crystal  symmetry  case  method  remark  result
amorphous InGaZnO4 with 6.9 OH groups/nm²  -  Mo atom (in F4HMoO; bonded to 4 F and O, and to 2 O of the surface) of the adsorbed product of the step O-MoF5* + H2O → O-MoF4(OH)* + HF (earlier: MoF6 binds at O-H and loses F as HF), coverage = 0.86/nm2  r2SCAN ΔSCF on r2SCAN+rVV10 geometries  not checked against measurements; one small patch, and a learned potential made the glass; the surface is metastable, as it has a lower form; the product may have lower forms; less sure, as electrons probably drifted into a level that the hole pulls down; less sure for a transition metal in a compound  core-level Mo 3d5/2 binding-energy shift (relative to Mo bonded to 6 F in gaseous MoF6) -4.76 eV; final-state (screening) part of the Mo 3d5/2 shift (relative to Mo bonded to 6 F in gaseous MoF6) -2.40 eV
(2×1)-reconstructed Si(100) surface with one Si–NH2 and one Si–H per dimer, all Si–NH2 on the same side of the row  -  surface Si atom (bonded to N and 2 Si, and to O of the adsorbate; 1.6 Å below the adsorbate-free surface's top heavy atom) beside reacted N2O (split into N2 (with no bond to the surface) and O (on Si)), coverage = 0.85/nm2  PBEsol ΔSCF on r2SCAN+rVV10 geometries  other products may be lower  core-level Si 2p3/2 binding energy (from the vacuum level of the adsorbate-free surface, calibrated to one measured line) 104.66 eV; core-level Si 2p3/2 binding-energy shift (relative to the substrate's own line) 1.27 eV
an O dangling bond (backed by two Al) near the interface of amorphous Al2O3 on monolayer MoS2  -  1.6 Å into the amorphous Al2O3 from interface 1, total charge 0, reaction: O-H + H′2 → O-H′ + HH′  r2SCAN+rVV10 + harmonic transition-state theory  one path at one site in one model; an end point may not be fully relaxed; more than one step, with one saddle converged; the path dips below its start; only H's modes are counted; no tunnelling; not checked against measurements  kinetic isotope effect on the forward rate, hydrogen over deuterium (at 125 °C) 3.6; kinetic isotope effect on the forward rate, hydrogen over deuterium (at 400 °C) 2.4
a-HfO2 between two TaN(001) contacts (4.8 extra O/nm²)  -  N atom (bonded to 6 Ta at 2.17 to 2.30 Å; 3.1 Å from the defect's centre; 2.2 Å into the electrode from the electrode's other outer plane) at an N vacancy (4.4 Å into the electrode from the electrode's outer plane) in a stack  r2SCAN ΔSCF  atoms' shifts narrowly missed their lab check; one small model of the interface; the stack has a lower, rebuilt form  core-level N 1s binding-energy shift (relative to the same atom without the defect) -0.17 eV
RuTi  Pm-3m  bound F–vacancy pair, with the vacancy on the Ru site,, fluorine with 1 Ru and 4 Ti in its coordination shell  r2SCAN meta-GGA  -  vibrational energy ħω of F in the fixed host (lowest of three modes) 33 meV; vibrational energy ħω of F in the fixed host (middle of three modes) 33 meV; vibrational energy ħω of F in the fixed host (highest of three modes) 48 meV
short-circuited CoSi2(001)/Hf0.5Zr0.5O2(001)/CoSi2(001) capacitor with a ferroelectric Pca2_1 film and Si-terminated electrodes  -  8 cation layers thick, ordered alloy, fluorite-type CoSi2 strained to match the film, abrupt interfaces, single domain, polarization referenced to cubic fluorite  RPBE on r2SCAN+rVV10 geometries  not checked against measurements; the electrode is strained by up to 5.1%  out-of-plane electric field in the film (negative if it opposes the polarization) -0.1 MV/cm
HfZrO4  P2_1  Li at the Zr position, ordered alloy  r2SCAN meta-GGA  -  Bader charge of the Li atom (defect charge +2) 0.90 e; Bader charge of the Li atom (defect charge +1) 0.91 e; Bader charge of the Li atom (defect charge -1) 0.91 e; Bader charge of the Li atom (defect charge -3) 0.92 e
zinc-blende GaAs  F-43m  As on Ga's site next to O on As's site, charge 0, spin 1/2, about C3v symmetry, nucleus: As with 4 Ga at 2.45 to 2.51 Å, 4.54 Å from the atom with the most spin, mean of 6 alike  HSE06 hybrid DFT  this charge is never the stable one; the cell is far too small for this state; the isotropic part lacks core polarization; in a test radical the isotropic part was over 25% off the all-electron value  principal ⁷⁵As hyperfine value (smallest in size) 70.3 MHz; principal ⁷⁵As hyperfine value (middle in size) 73.7 MHz; principal ⁷⁵As hyperfine value (largest in size) 80.5 MHz
GaN  -  pair made of Al at the Ga position and Mg at the Ga position, charge 0, spin 1/2, about C1 symmetry, nucleus: Ga with 4 N at 1.90 to 1.96 Å, 1.9 Å from the atom with the most spin  HSE06 hybrid DFT  may not be the lowest state of this charge; not fully relaxed; the cell is far too small for this state; the isotropic part lacks core polarization  isotropic ⁶⁹Ga hyperfine coupling a -35.7 MHz; axial ⁶⁹Ga hyperfine coupling b (A∥ = a + 2b) 1.02 MHz
amorphous multicomponent oxide with In, Ga and Zn cations in a mole ratio of 5:1:3  -  Zn atom (with a share of the trapped electrons; neighbours O at 2.01, 2.03 and 2.04 Å; nearest metal Zn at 2.66 Å; 1.55 Å from the defect) at an O vacancy (charge 0; the missing O was bonded to 2 In and 2 Zn; nearest metals Zn at 1.6 Å, Zn at 1.7 Å, In at 2.0 Å, In at 2.3 Å and Ga at 3.3 Å)  HSE06 ΔSCF on r2SCAN geometries  not checked against measurements; a learned potential made the glass; the structure isn't a minimum in HSE06  core-level Zn 2p binding-energy shift (relative to its element's mean in the defect-free film) 0.48 eV
tetragonal HfO2:Al,Nb (P42/nmc, 6.25% Al and 6.25% Nb relative to all cations)  -  0% biaxial strain relative to the polar phase's (001) plane, lowest-energy orientation for this phase, one Hf28Al2Nb2O64 SQS cell  r2SCAN+rVV10  this method missed its lab check; the tetragonal cell is distorted, and is tetragonal only on average  energy relative to the polar Pca21 film 32.8 meV per formula unit
the reaction SiH2I2* → SiHI2* + H* on Si-terminated Mo3Si(110) precovered with 3.0 CO per nm²  -  1.35 nm² cell  harmonic transition-state theory on optB88-vdW//rev-vdW-DF2  the same calculation in rev-vdW-DF2 missed its lab check on clean surfaces' barriers; it may split as it lands  log10 of the forward rate constant in s⁻¹ (200 °C) 12.3; log10 of the forward rate constant in s⁻¹ (300 °C) 12.5; log10 of the forward rate constant in s⁻¹ (400 °C) 12.6
β-Ga2O3  C2/m  Ge on Ga's site next to Mg on Ga's site, charge +1, spin 1/2, on the Ga site with 4 O at a mean 1.84 Å and the Ga site with 6 O at a mean 2.00 Å, about C1 symmetry, nucleus: Mg with 6 O at 1.99 to 2.11 Å, part of the defect, 2.1 Å from the atom with the most spin  PBEsol on HSE06 geometries  -  quadrupole coupling eQVzz/h of ²⁵Mg -3.66 MHz; net spin on the atom (in its Voronoi cell) -0.002 electrons
NbC  Fm-3m  Os diffusion via vacancies, substitutional on the C site, paired with V_C  r2SCAN meta-GGA  -  Bader charge of Os (in the lowest state) -1.34 e; magnetic moment of Os (in the lowest state) 0 μB; relaxation volume (in the lowest state) 14.0 Å³; shortest Os-Nb distance (in the lowest state) 2.43 Å
gas-phase silylation reaction HfF4 + SiHCl3 → Hf(SiCl3)F3 + HF  -  -  ωB97X-D3(BJ)  -  activation entropy at 298 K and 1 bar (from separated reactants, singlet path) -149.1 J/(mol K); zero-point contribution to the activation enthalpy (from separated reactants, singlet path) -1.5 kJ/mol
ZnTe (space group F-43m) doped with 2.8×10²⁰ cm⁻³ Br occupying 1.56% of the Te sublattice  -  ordered doping with neutral centers, lattice parameters constrained to undoped r2SCAN+rVV10 values, excluding spin-orbit coupling  LAK on r2SCAN geometries  not checked against measurements  energy of the conduction valley at L relative to the band edge (undoped host) 0.255 eV; change on doping in the energy of the conduction valley at L relative to the band edge 0.148 eV
(001) surface of SnF4  -  reaction Sn* + CH3CN(g) → Sn(CH3CN)* at a top Sn atom (originally bonded to 6 F), 1.65 nm² surface cell  ωB97M-V//r2SCAN+rVV10  not checked against measurements  reaction energy of the ligand's uptake -0.97 eV
initially bare Cu(110), then modified (added H: 1.4 per nm²)  -  recoil ejection of CuH from the surface, kick along the outward normal to the group CuH as a whole with ligands that it shared with its neighbours, which has 7 Cu-Cu and 2 H-Cu bonds to the surface and whose Cu lies 0.51 Å below the highest atom, 0.72 nm² cell at 0 K, one trajectory after a recoil of 4.787 eV  r2SCAN molecular dynamics  -  rise of the CuH (at 13.99 fs) 0.520 Å; rise of the CuH (at 29.39 fs) 1.04 Å; rise of the CuH (at 44.79 fs) 1.51 Å; rise of the CuH (at 64.16 fs) 2.01 Å; rise of the CuH (at 88.36 fs) 2.54 Å; rise of the CuH (at 115.86 fs) 3.02 Å
Co  P6_3/mmc  vacancy-trapped carbon, ferromagnetic, C coordinated by 5 Co, including the vacancy formation energy, C referenced to diamond  r2SCAN on rescaled RPBE geometries  not checked against measurements; this functional tends to overestimate metals' moments  solution energy (without zero-point energy) 2.66 eV
a-In-Zn-O (cation ratio In:Zn = 2:1)  -  O atom (bonded to 2 In and 1 Zn; to 2 In and 2 Zn without the defect; 2.15 Å from the defect) at an O vacancy (charge +2; the missing O was bonded to 4 In; nearest metals In at 2.4 Å, In at 2.4 Å, In at 2.7 Å, In at 2.9 Å and Zn at 3.6 Å)  r2SCAN meta-GGA  not checked against measurements; a learned potential made the glass; without the cell's charged background, about 0.2 eV higher per unit of positive charge; with the core hole its sign may differ  initial-state O 1s binding-energy shift (relative to its element's mean in the defect-free film) 0.24 eV; initial-state O 1s binding-energy shift (relative to the same atom without the defect) 0.51 eV
β-Si3N4(0001) functionalized with NH2 at 6.0/nm² and NH at 6.0/nm²  -  loss peak (mostly the bend of NH bonded to two Si) in the infrared difference spectrum (after less before, reacting groups only, field normal to the surface, 20 cm-1 line width) of the step N-H* + N-HfCl3* → (N)2HfCl2* + HCl (earlier: HfCl4 binds at N-H and loses Cl as HCl), cell area 1.5 nm²  r2SCAN+rVV10  not checked against measurements; the product may have lower forms  infrared intensity lost (per cell, as that of one line of the same height) 5.8 km/mol
CoSi  P2_13  P interstitial, preferred site: substitutional P_Si with a Si_Co antisite and an off-lattice Co, nearest neighbours of P: 6 Co, 2 Si, P supplied by PH3, H2 as by-product  r2SCAN+rVV10 on rescaled r2SCAN geometries  not checked against measurements  solution energy (without zero-point energy) 5.80 eV; solution energy (with zero-point energy from r2SCAN) 5.64 eV
a-In-Ga-O (cation ratio In:Ga = 1:2)  -  Ga atom (bonded to 6 O; 3.65 Å from the defect) at interstitial H (charge -1; as a hydroxyl; nearest metals Ga at 2.4 Å, Ga at 2.6 Å, In at 2.6 Å, Ga at 2.7 Å and In at 3.0 Å)  LAK on r2SCAN geometries  such values missed their lab check; a learned potential made the glass; metals trap two of the electrons, and in HSE06 such forms are almost never as stable as charge +1; the sign means little, as η is near 1  quadrupole coupling C_Q of ⁷¹Ga 8.1 MHz
amorphous In2O3  -  O atom (bonded to 3 In; 1.58 Å from the defect) at interstitial H (charge -1; as a hydroxyl; nearest metals In at 2.4 Å, In at 2.5 Å, In at 2.7 Å, In at 2.9 Å and In at 2.9 Å)  r2SCAN meta-GGA  not checked against measurements; a learned potential made the glass; it may ionize in a larger cell; metals trap two of the electrons, and in HSE06 such forms are almost never as stable as charge +1; includes a lasting rearrangement of the glass; without the cell's charged background, about 0.2 eV higher per unit of positive charge; with the core hole its sign may differ  initial-state O 1s binding-energy shift (relative to its element's mean in the defect-free film) -0.04 eV; initial-state O 1s binding-energy shift (relative to the same atom without the defect) 0.19 eV